According to r²SCAN+D4, Ca₂ZnTe₃ (#164) (remark: without LO-TO splitting) has a top zone-centre optical mode of 233 1/cm.

At the PBEsol level, Hg2SnGeP4 (I-4) (on the lattice of Hg2SnGeAs4) (remark: without LO-TO splitting) shows a top zone-centre optical mode of 297 1/cm.